First-principles data

According to DD-r2SCAN, Cr on the Hf site (Cr_{Hf}) in m-HfO2 (net spin 2 μB at charge 0 and 3 μB at charge -1) (remark: such values missed their lab check) has a structural relaxation energy of the q = 0 state from the atomic positions of the q = -1 state of 1.08 eV, a Huang–Rhys factor S for relaxation in charge state 0 from the geometry of charge state -1 of 22, a 1D effective phonon energy ħΩ, charge 0, 0/-1 CCD of 42 meV, a structural relaxation energy of the q = -1 state from the atomic positions of the q = 0 state of 1.29 eV, a Huang–Rhys factor S for relaxation in charge state -1 from the geometry of charge state 0 of 28 and a 1D effective phonon energy ħΩ, charge -1, 0/-1 CCD of 41 meV.